First-principles data

When NaSn5 in P-42_1m is calculated with r²SCAN, the intrinsic resistivity at 300 K is 38.6 μΩ·cm.

When ScZrAl4 in R-3m is calculated with r²SCAN, the mass density is 3.81 g/cm^3, the energy above the convex hull of competing phases is -5 meV per atom, the cohesive energy E_c is 4.59 eV atom⁻¹ and the Fermi-level density of states is 0.32 per eV per atom.

When CsMgSb in P4/nmm is calculated with r²SCAN+rVV10, the formation energy is -0.76 eV atom⁻¹.

We ran r²SCAN+rVV10 on NaCaI3 in Pnma and found that its largest principal effective mass of holes is 4.81 m_e, its energy separation between the highest and second-highest valence bands at the VBM k-point is 0.15 eV, its minimum energy separation to the next conduction band for states near the CBM is 0.00 eV, its minimum splitting between the top two valence bands near the VBM is 0.06 eV, its absolute CBM offset between spin channels is 0.00 eV and its energy separation between the VBM and the opposite-spin valence band edge is 0.00 eV.

When SiHCl in Pnma is calculated with HSE06, the calculated bandgap is 3.29 eV.

We ran anisotropic Eliashberg theory in PBEsol on B2 MgAu in Pm-3m and found that its anisotropic Eliashberg T_c is 0.1 K.

When Zr5OsSn2 in I4/mcm is calculated with r²SCAN+rVV10, the total magnetic moment per atom is 0.00 Bohr magnetons per atom.

When CaPrPdZn3 in Cm is calculated with a learned potential, Reuss's bound at 300 K, on a structure that the potential relaxed and DFT didn't, the Reuss-averaged bulk modulus B_R at 300 K (ML potential) is 58.7 GPa.

When rock-salt YbSe in Fm-3m is calculated with PBEsol, quasi-harmonic to first order, the α_L (directional mean, 300 K, PBEsol) is 14.7 10⁻⁶/K, the linear thermal expansivity α averaged from 300 K to 1000 K using the PBEsol functional is 15.0 10⁻⁶/K, the average Grüneisen parameter at 300 K (PBEsol) is 1.49 and the PBEsol thermal pressure coefficient at 300 K is 2.58 MPa/K.

When Cs2HfO3 in Cmcm is calculated with r²SCAN+rVV10, the calculated bandgap is 3.63 eV.

Measurements on BaAg2GeS4 (tetragonal, I-42m) find a band gap of 2.12 eV. We ran HSE06 on BaAg2GeS4 in I222 and found that its calculated bandgap is 1.63 eV.

When SrPtO3 in Cmcm is calculated with r²SCAN, the V/N is 12.5 A^3/atom.

When Sc2ZrO5 in P-1 is calculated with r²SCAN, the total magnetic moment per atom is 0.00 Bohr magnetons per atom.

When Ba2OBr2 in Ibam is calculated with r²SCAN, of the electrons alone, at long wavelengths, the refractive index n is 1.804 and the refractive index anisotropy (Δn) is 0.026.

We ran r²SCAN on BaZrN2 in R-3m and found that its mass density is 6.69 g/cm^3, its energy above the convex hull of competing phases is 190 meV per atom and its cohesive energy E_c is 5.67 eV atom⁻¹.

We ran HSE06 on Ga(NH3)2Cl3 in C2/m and found that its calculated minimum vertical gap between the valence and conduction bands is 5.26 eV.